First-principles data

Within r2SCAN, TlPbF3 [R3c] is found to have an electron density of states mass of 2.6 m_e, an effective density of conduction states at 300 K of 1e+20 per cm³, a distance to the next conduction band of 0.37 eV, a hole mass of 2.3 m_e, a hole density of states mass of 2.3 m_e and an effective density of valence states at 300 K of 9e+19 per cm³.

tetragonal Cu2AuPS4 [I-42m] was studied in r2SCAN, where its electron density of states mass equals 0.21 m_e, its effective density of conduction states at 300 K equals 2.3e+18 per cm³, its distance to the next conduction band equals 0.71 eV, its hole mass equals 0.98 m_e, its hole density of states mass equals 3.0 m_e and its effective density of valence states at 300 K equals 1.3e+20 per cm³.

Within r2SCAN+rVV10, monoclinic In2S5 [Cc] is found to have an electron density of states mass of 0.34 m_e, an effective density of conduction states at 300 K of 5.1e+18 per cm³, a distance to the next conduction band of 0.61 eV, a hole mass of 2.1 m_e, a hole density of states mass of 4.2 m_e and an effective density of valence states at 300 K of 2.1e+20 per cm³.

Within r2SCAN, cubic Sr2AlVO6 [Fm-3m] is found to have an electron density of states mass of 4.7 m_e, an effective density of conduction states at 300 K of 2.6e+20 per cm³, a distance to the next conduction band of 0.16 eV, a hole mass of 1.8 m_e, a hole density of states mass of 4.9 m_e and an effective density of valence states at 300 K of 2.7e+20 per cm³.

Within r2SCAN+U, monoclinic BaFeF5 [P21/c] is found to have an electron density of states mass of 27 m_e, an effective density of conduction states at 300 K of 3.6e+21 per cm³, a distance to the next conduction band of its spin of 0.00 eV, a distance to the conduction bottom of the other spin of 0.07 eV, a hole mass of 18 m_e and a hole density of states mass of 9.2 m_e.

monoclinic BaCa2SnBr8 [P2/m] was studied in r2SCAN+rVV10, where its electron density of states mass equals 3.4 m_e, its effective density of conduction states at 300 K equals 1.5e+20 per cm³, its distance to the next conduction band equals 0.09 eV, its hole mass equals 1.3 m_e, its hole density of states mass equals 1.4 m_e and its effective density of valence states at 300 K equals 4.3e+19 per cm³.

Within r2SCAN+rVV10, monoclinic K2Zn2CrSe4 [C2/m] is found to have an electron density of states mass of 5.9 m_e, an effective density of conduction states at 300 K of 3.6e+20 per cm³, a distance to the next conduction band of its spin of 1.15 eV, a hole mass of 14 m_e, a hole density of states mass of 11 m_e and an effective density of valence states at 300 K of 9.6e+20 per cm³.

Within r2SCAN, orthorhombic potassium ruthenate (K2RuO4) [Pnma] is found to have an electron density of states mass of 18 m_e, an effective density of conduction states at 300 K of 1.9e+21 per cm³, a distance to the next conduction band of its spin of 0.00 eV, a hole density of states mass of 20 m_e, an effective density of valence states at 300 K of 2.2e+21 per cm³ and a distance to the next valence band of its spin of 0.00 eV.

monoclinic Cs2Tl3Cl5 [C2/m] was studied in r2SCAN+rVV10, where its electron density of states mass equals 1.7 m_e, its effective density of conduction states at 300 K equals 5.6e+19 per cm³, its distance to the next conduction band equals 0.32 eV, its hole mass equals 3.2 m_e, its hole density of states mass equals 6.9 m_e and its effective density of valence states at 300 K equals 4.5e+20 per cm³.

Within r2SCAN+U, monoclinic CaNi(SO4)2 [C2/m] is found to have an electron density of states mass of 28 m_e, an effective density of conduction states at 300 K of 3.8e+21 per cm³, a distance to the next conduction band of its spin of 0.10 eV, a hole mass of 4.3 m_e, a hole density of states mass of 4.7 m_e and an effective density of valence states at 300 K of 2.6e+20 per cm³.

tetragonal Cs2NbIBr5 [I4mm] was studied in r2SCAN+rVV10, where its electron density of states mass equals 1.9 m_e, its effective density of conduction states at 300 K equals 6.6e+19 per cm³, its distance to the next conduction band of its spin equals 0.00 eV, its distance to the conduction bottom of the other spin equals 0.45 eV, its hole mass equals 1.9 m_e and its hole density of states mass equals 1.1 m_e.

Within r2SCAN+rVV10, monoclinic C10H16O2 [P21] is found to have an electron density of states mass of 6.5 m_e, an effective density of conduction states at 300 K of 4.1e+20 per cm³, a distance to the next conduction band of 0.00 eV, a hole mass of 15 m_e, a hole density of states mass of 21 m_e and an effective density of valence states at 300 K of 2.4e+21 per cm³.